| Crystal | Space group | System | Functional | Remark | Result |
|---|---|---|---|---|---|
| tetragonal As1 Cu1 Li2 S4 | I-42m, tetragonal | chlorine atom occupying a sulfur lattice site, 1 in every 20 substituted | DFT-r2SCAN | - | net spin magnetization integrated over the cell 1 μB; maximum local spin moment 0.116 μB |
| RbAg3Se2 | P-3m1 | As substituting for Se, 1 in 12 | DFT-PBEsol | doubtful: the moment doesn't fit the electron count, so bands are partly filled on this k-mesh | net spin magnetization integrated over the cell 0.559 μB; maximum local spin moment 0.124 μB |
| hexagonal Al1 La3 Mg1 S7 | P63, hexagonal | antimony atom occupying a sulfur lattice site (site 3 of 3), 1 in every 14 substituted | DFT-r2SCAN | - | net spin magnetization integrated over the cell 1 μB; maximum local spin moment 0.323 μB |
| tetragonal Hg1 Se1 Te1 Zn1 | P-4m2, tetragonal | gold atom occupying a zinc lattice site (next to 4 Se), 1 in every 8 substituted | DFT-r2SCAN | doubtful: the moment doesn't fit the electron count, so bands are partly filled on this k-mesh | net spin magnetization integrated over the cell 0.852 μB; maximum local spin moment 0.169 μB |
| tetragonal B1 Mg3 N3 | P4/mmm, tetragonal | sodium atom occupying a magnesium lattice site (5-fold site), 1 in every 24 substituted | DFT-r2SCAN | doubtful | net spin magnetization integrated over the cell 1 μB |
| cubic Al1 Co1 Li1 Ta1 | F-43m, cubic | neutral aluminum on the tantalum site, supercell size: 32 atoms | DFT-r2SCAN | - | net spin magnetization integrated over the cell 2 μB; maximum local spin moment 0.349 μB |
| alpha-PbO2-type SnO2 | - | copper atom occupying a tin lattice site, 1 in every 16 substituted | DFT-PBEsol | - | net spin magnetization integrated over the cell 1 μB; maximum local spin moment 0.429 μB |
| orthorhombic B4 Hg1 O7 | Pmn21, orthorhombic | neutral boron-site vacancy (site 2 of 2), supercell size: 48 atoms | r2SCAN+rVV10 | - | net spin magnetization integrated over the cell 3 μB; maximum local spin moment 0.575 μB |
| rhombohedral As7 Ga2 In5 | R3m, rhombohedral | neutral indium-site vacancy (site 2 of 5), supercell size: 42 atoms | DFT-HSE06 | doubtful | net spin magnetization integrated over the cell 1 μB |
| triclinic Cd1 Cl4 Cu1 H8 O4 | P-1, triclinic | sulfur atom occupying an oxygen lattice site (2-fold site), 1 in every 8 substituted | DFT-PBEsol | - | net spin magnetization integrated over the cell 2 μB; maximum local spin moment 0.583 μB |
| Mg2Cd2Se3Te | R3m | Bi substituting for Te, 1 in 4 | LMBJ | doubtful: the moment doesn't fit the electron count, so bands are partly filled on this k-mesh | net spin magnetization integrated over the cell 0.778 μB; maximum local spin moment 0.260 μB |
| spinel Ni2GeO4 | - | arsenic atom occupying a germanium lattice site, 1 in every 4 substituted | DFT-PBEsol | - | net spin magnetization integrated over the cell 15.04 μB; maximum local spin moment 1.522 μB |
| InGaZnO4 | R3m | H substituting for Ga, 1 in 4 | DFT-r2SCAN | - | net spin magnetization integrated over the cell 2 μB; maximum local spin moment 0.206 μB |
| tetragonal Co3 Sc4 Zn1 | P4/mmm, tetragonal | aluminum atom occupying a zinc lattice site, 1 in every 4 substituted | r2SCAN+rVV10 | doubtful | net spin magnetization integrated over the cell 3.797 μB |
| monoclinic Hf2 S5 Se3 Sn2 | Pm, monoclinic | antimony atom occupying a sulfur lattice site (site 2 of 5), 1 in every 10 substituted | r2SCAN+rVV10 | doubtful | net spin magnetization integrated over the cell 0.333 μB; maximum local spin moment 0.083 μB |
| cubic B1 C4 Cu1 N4 | P-43m, cubic | gallium atom occupying a nitrogen lattice site, 1 in every 16 substituted | rMS-RPBEl | - | net spin magnetization integrated over the cell 2 μB; maximum local spin moment 0.788 μB |